Simulation summary

| Formula | Case | Functional | Remark | Result |
|---|---|---|---|---|
| amorphous InGaZnO4 with a low mass density of 5.53 g cm⁻³ | In atom (bonded to 5 O; 3.77 Å from the defect) at an O vacancy (charge +2; the missing O was bonded to 2 In, 1 Ga and 1 Zn; nearest metals Zn at 2.2 Å, In at 2.5 Å, In at 2.6 Å, Ga at 3.0 Å and Ga at 3.3 Å) | r2SCAN | not checked against measurements; a learned potential made the glass; includes a lasting rearrangement of the glass; without the cell's charged background, about 0.2 eV higher per unit of positive charge; with the core hole its sign may differ | initial-state In 1s binding-energy shift (relative to its element's mean in the defect-free film) -0.12 eV; initial-state In 1s binding-energy shift (relative to the same atom without the defect) -0.18 eV |
| amorphous SiO2 with a methylated surface, used as a model of SiOCH, having 2.8 Si-CH3 and 1.4 OH per square nanometer | reaction O-H* + Ru(tmm)(CO)3 → O-Ru(CO)3(tmm·H)* (Ru(tmm)(CO)3 = tricarbonyl(trimethylenemethane)ruthenium) at a full inhibitor layer of butylphosphonic acid (bound by BuPO3H2 + OH* → PC4H10O3* + H2O; 0.7 per nm²), cell footprint 1.45 nm², gas pressure set to 10 Pa | transition-state theory on optB88-vdW//r2SCAN+rVV10 | not checked against measurements; one patch of a glass that a learned potential made; the product can fall back, so it assumes a further step that takes 1 s; the slab may have a lower form; with estimated vibrations | log10 of the net rate per site in s⁻¹, ignoring competing reactions (150 °C) -10.6; log10 of the net rate per site in s⁻¹, ignoring competing reactions (250 °C) -11.2; log10 of the net rate per site in s⁻¹, ignoring competing reactions (350 °C) -11.6 |